Computed values

crystal, space group, case, functional, remark, result, measured
CoB (cobalt monoboride), Cmcm, -, r2SCAN, -, resistivity ρ at 300 K 13.8 μΩ·cm, CoB (Pnma): resistivity = 76 μΩ cm (298 K)
Ir2Sc3YMg4, Amm2, "biaxial ε_∥ = -0.75%, (010) plane", r2SCAN, without LO-TO splitting, ω_max(Γ) 265 cm-1, -